Zn4SnSiO8 [I-4], on the lattice of Zn4GeSiO8
functional: DFT (PBEsol)
average nearest-neighbor distance: 1.824 angstrom
mean bond length between the Sn site and its 4 nearest neighbours: 1.933 angstrom